Computed values

| formula | space group | method | mixing energy relative to CaS and BaS in the Fm-3m structure [meV/atom] |
|---|---|---|---|
| ordered Ba0.25Ca0.75S | Pm-3m | PBE | 108.7 |